- AlGaPAs (space group Pmc2_1), at 2 GPa: DFT-PBEsol d_max from As to its first coordination shell 2.433 Å, volumetric strain -2.399 %
- Au2BiAsO8 (space group C2), +1% uniaxial strain along [100]: DFT-PBE d_max from As to its first coordination shell 1.860 Å, average Poisson strain -0.571 %